DFT results

| crystal | system | theory | remark | result |
|---|---|---|---|---|
| the reaction SiHCl* → SiH* + Cl* on Mo(321) | - | harmonic transition-state theory on RPBE//rev-vdW-DF2 | - | log10 of the forward rate constant in s⁻¹ (200 °C) 10.3; log10 of the forward rate constant in s⁻¹ (300 °C) 10.6; log10 of the forward rate constant in s⁻¹ (400 °C) 10.9; log10 of the backward rate constant in s⁻¹ (300 °C, per site at unit coverages) 1.0 |
| reaction Ru(tmm)(CO)3* + O* → Ru(CH2C(CH)CH2)(CO)3* + OH* on Ru(0001) precovered with 5.0 O per nm² | 1.59 nm² cell, tmm: trimethylenemethane | harmonic transition-state theory on RPBE//rev-vdW-DF2 | may be too fast, as any rise to the separated fragments isn't counted | log10 of the forward rate constant in s⁻¹ (200 °C, per site at unit coverages) -2.2; log10 of the forward rate constant in s⁻¹ (300 °C, per site at unit coverages) 0.4; log10 of the forward rate constant in s⁻¹ (400 °C, per site at unit coverages) 2.2 |